Pb3SnSe4 in No. 65
functional: PET-OMAD-S (machine-learned potential)
V/N: 27.9 Å³/atom

Sc2RhZn in No. 123
functional: HSE06
enthalpy of formation: -0.82 eV/atom

1T-vanadium diselenide, +0.8% (0001) biaxial strain
functional: PBEsol
D(E) averaged from about 0.2 eV below to about 0.2 eV above EF: 0.589 states/eV per atom
average Fermi velocity: 2.717 10⁵ m/s
spin polarization near the Fermi level: 7.10 %
maximum local spin moment: 0.710 μ_B

MnFeCoSn in No. 47
functional: OFR2
D(E) averaged from about 0.2 eV below to about 0.2 eV above EF: 0.762 states/eV per atom
average Fermi velocity: 2.474 10⁵ m/s
spin polarization near the Fermi level: -46.67 %
maximum local spin moment: 3.070 μ_B

SrIrAl4Si2 in No. 123, same cell size and shape as CaIrAl4Si2
functional: PBEsol
calculated band gap Eg: 0.00 eV

In2AlAs3 in Cm
functional: HSE06
enthalpy of formation: -0.07 eV/atom

δ-Pd2Al3, +2% (11-20) biaxial strain
functional: SCAN
D(E) averaged from about 0.2 eV below to about 0.2 eV above EF: 0.219 states/eV per atom
mean in-plane stress (negative in compression): 5.120 GPa

dihafnium silicide in No. 140, +1.2% (001) biaxial strain
functional: r2SCAN
unit-cell parameter a: 6.638 Å
unit cell dimension c: 5.138 Å
density ρ: 11.30 g/cc
nearest-neighbor distance averaged over all atoms: 2.734 Å
minimum first-shell coordination distance d_min of Hf: 2.816 Å
distance from Hf to its farthest first-shell neighbor: 3.544 Å
lab value: unstrained Hf2Si (Al2Cu type, I4/mcm): density 11.49 g/cm³; unstrained Hf2Si (tetragonal, I4/mcm): a = 6.48, c = 5.21 Å

NbWSiC3 in No. 156, -0.8% (10-10) biaxial strain
functional: r2SCAN-L
D(E) averaged from about 0.2 eV below to about 0.2 eV above EF: 0.428 states/eV per atom
elastic strain energy: 2.367 meV/atom
mean in-plane stress (negative in compression): -3.590 GPa

GaO in Immm, at 2 GPa
functional: evGW0@r2SCAN
calculated band gap Eg: 3.94 eV

KTl2TaO4 in No. 8
functional: PBEsol
electron effective mass m*: 0.71 m_e

Cd2Zn3S2Se3 in No. 44
functional: PBEsol
frequency of the lowest Γ-point optical mode (negative values denote imaginary frequencies): 34.27 1/cm